We ran r²SCAN+U on Be19CrO20 in P-4m2 and found that its volume is 7.0 Å³ per atom.
We ran revTPSS on AgGa4Al4 in I4/mmm and found that its volume is 16.5 Å³ per atom.
When ScIrS3 in Pnma is calculated with DFT-r2SCAN, the volume is 17.4 Å³ per atom.
We ran DFT-HSE06 on Sr3Ca2YAlSn5O18 in P21 and found that its volume is 12.4 Å³ per atom.